Simulation summary

compound, symmetry, functional, electronic density of states near the Fermi level (within about 0.4 eV) [states/eV per atom]
HfZr5N3, Cmmm, vdW-DF2, 0.519